At the HSEsol level, Ba4O6Sn (No. 167) shows a theoretical least direct gap of 4.19 eV, a theoretical band gap with spin-orbit coupling of 4.18 eV, a density of 6.61 g/cm³ and an energy above competing phases of 27 meV/atom.
At the HSE06 hybrid DFT level, ScSe2Tl (No. 166) shows a theoretical least direct gap of 1.95 eV and a theoretical band gap with spin-orbit coupling of 0.89 eV.
At the HSE06 hybrid DFT level, NaAlSi2As4 (I-4) shows a theoretical least direct gap of 1.40 eV and a theoretical band gap with spin-orbit coupling of 1.30 eV.
At the HSE06 hybrid DFT level, anti-Ruddlesden-Popper Sr4Sb2O (I4/mmm) shows a theoretical least direct gap of 1.71 eV.
According to r²SCAN+rVV10, CdZnTeSe (R3m) has a theoretical least direct gap of 1.18 eV.
At the HSE06 hybrid DFT level, BaCa(O2)2 (P4/mbm) shows a theoretical least direct gap of 3.61 eV and a theoretical band gap with spin-orbit coupling of 3.61 eV.
According to HSE06 hybrid DFT, ZnGa2P4H4 (I-4) has a theoretical least direct gap of 3.20 eV and a density of 3.03 g/cm³.
At the HSE06 hybrid DFT level, WO3 (P-3c1) shows a theoretical least direct gap of 3.21 eV. As measured, WO3 (P21/c) has a smallest direct gap of 3.5 eV (direct optical gap, photoelectrochemical).
According to HSE06 hybrid DFT, As2O5 (arsenic pentoxide) (No. 19) has a theoretical least direct gap of 3.94 eV and a theoretical band gap with spin-orbit coupling of 3.94 eV.
At the HSEsol level, O3SbTl (No. 160) shows a theoretical least direct gap of 2.11 eV, a theoretical band gap with spin-orbit coupling of 1.64 eV, a density of 8.66 g/cm³ and an energy above competing phases of 59 meV/atom.
According to HSE06 hybrid DFT, O5SbV (No. 15) has a theoretical least direct gap of 3.50 eV and a theoretical band gap with spin-orbit coupling of 3.50 eV.
At the r2SCAN meta-GGA level, SnGe2Si (C2/c) shows a theoretical least direct gap of 0.07 eV.
At the HSE06 hybrid DFT level, olivine magnesium orthogermanate shows a theoretical least direct gap of 5.50 eV, a theoretical band gap with spin-orbit coupling of 5.50 eV, a density of 4.03 g/cm³ and an energy above competing phases of 12 meV/atom. In experiments on it, the density is 4.04 g/cm³ (olivine). In experiments on Mg2GeO4 (spinel, Fd-3m), the optical gap is 5.1 eV (film, spectroscopic ellipsometry).
According to HSE06 hybrid DFT, BaCaO4Si (No. 156) has a theoretical least direct gap of 6.09 eV.
At the r²SCAN+U level, Bi2ClLuO4 (No. 123) shows a theoretical least direct gap of 2.09 eV.
At the HSE06 hybrid DFT level, HgBe4Te5 (I-4) shows a theoretical least direct gap of 2.98 eV and a theoretical band gap with spin-orbit coupling of 2.24 eV.
At the r2SCAN meta-GGA level, As2BeSn (No. 33) shows a theoretical least direct gap of 0.94 eV.
At the HSE06 hybrid DFT level, CdCu4Ge2O8Zn (No. 1) shows a theoretical least direct gap of 1.48 eV and a theoretical band gap with spin-orbit coupling of 1.13 eV.
At the HSE06 hybrid DFT level, La2MgSiN4 (P21/m) shows a theoretical least direct gap of 1.87 eV and a theoretical band gap with spin-orbit coupling of 1.83 eV.
According to HSE06 hybrid DFT, Br2O2Sn3 (No. 11) has a theoretical least direct gap of 0.92 eV and a theoretical band gap with spin-orbit coupling of 0.85 eV.
At the HSE06 hybrid DFT level, BiMg2O6Ta (No. 146) shows a theoretical least direct gap of 3.84 eV and a theoretical band gap with spin-orbit coupling of 3.31 eV.
According to HSE06 hybrid DFT, KGaBr4 (potassium tetrabromogallate) (No. 161) has a theoretical least direct gap of 4.91 eV and a theoretical band gap with spin-orbit coupling of 4.76 eV.
At the HSE06 hybrid DFT level, NaRuO4 (I41/a) shows a theoretical least direct gap of 1.84 eV, a density of 3.66 g/cm³ and an energy above competing phases of 90 meV/atom.
At the HSE06 hybrid DFT level, Sr2ZrTiN4 (P4/nmm) shows a theoretical least direct gap of 2.11 eV and a theoretical band gap with spin-orbit coupling of 2.08 eV.